monoclinic Mg5Zr (C2/m, No. 12) by r2SCAN -> L* value 85, CIE 1976 a* coordinate 1, CIELAB b* (+ yellow, − blue) -3, C* 3
tetragonal V4Ru5Si (P4/mmm, No. 123) by r2SCAN -> L* value 81, CIE 1976 a* coordinate 1, CIELAB b* (+ yellow, − blue) -3, C* 3
HoNi2B2C (I4/mmm) by r2SCAN -> L* value 76, CIE 1976 a* coordinate 4, CIELAB b* (+ yellow, − blue) -1, C* 4
rhombohedral La8CSe4S3 (R-3m, No. 166) by r2SCAN+rVV10 -> L* value 46, CIE 1976 a* coordinate 17, CIELAB b* (+ yellow, − blue) -2, C* 17
tetragonal Sc2PdIn (P4/mmm, No. 123) by r2SCAN -> L* value 70, CIE 1976 a* coordinate 1, CIELAB b* (+ yellow, − blue) 6, C* 6
tetragonal Rh2NbSn (I4/mmm, No. 139) by r2SCAN -> L* value 76, CIE 1976 a* coordinate 1, CIELAB b* (+ yellow, − blue) -4, C* 4
hexagonal NdRhSn (P-62m, No. 189) by r2SCAN -> L* value 77, CIE 1976 a* coordinate -6, CIELAB b* (+ yellow, − blue) 4, C* 7
orthorhombic TiW2 (Fmmm, No. 69) by r2SCAN -> L* value 78, CIE 1976 a* coordinate 2, CIELAB b* (+ yellow, − blue) 3, C* 4
tetragonal WFe3 (P4/mmm, No. 123) by r2SCAN -> L* value 79, CIE 1976 a* coordinate 1, CIELAB b* (+ yellow, − blue) 2, C* 2
tetragonal Fe5RhIr2 (I4/mmm, No. 139) by r2SCAN -> L* value 78, CIE 1976 a* coordinate -1, CIELAB b* (+ yellow, − blue) -1, C* 1
orthorhombic La3ZrN4 (Cmmm, No. 65) by r2SCAN -> L* value 53, CIE 1976 a* coordinate -4, CIELAB b* (+ yellow, − blue) -4, C* 6
monoclinic GeSbS (C2/m, No. 12) by r2SCAN+rVV10 -> L* value 67, CIE 1976 a* coordinate 8, CIELAB b* (+ yellow, − blue) 5, C* 10
monoclinic Y2IrGa (P21/m, No. 11) by r2SCAN -> L* value 76, CIE 1976 a* coordinate 1, CIELAB b* (+ yellow, − blue) 5, C* 5
rhombohedral Ca3Pd7In2 (R-3m, No. 166) by r2SCAN -> L* value 81, CIE 1976 a* coordinate -1, CIELAB b* (+ yellow, − blue) 4, C* 4
tetragonal Mg2ZrRh4Ga (P4/mmm, No. 123) by r2SCAN -> L* value 77, CIE 1976 a* coordinate 1, CIELAB b* (+ yellow, − blue) 1, C* 2
rock-salt HfN by r2SCAN -> L* value 97, CIE 1976 a* coordinate -1, CIELAB b* (+ yellow, − blue) 5, C* 5